Calculated properties

La2Ir3Al9 in Cmcm
functional: r²SCAN
colour CIELAB (L*): 77
colour CIELAB (a*): -3
colour CIELAB (b*): 0.00
colour CIELAB (C*): 3

intermetallic YMg$_4$In$_2$ in P4$_2$/mnm
functional: r²SCAN
colour CIELAB (L*): 84
colour CIELAB (a*): 0.00
colour CIELAB (b*): 2
colour CIELAB (C*): 2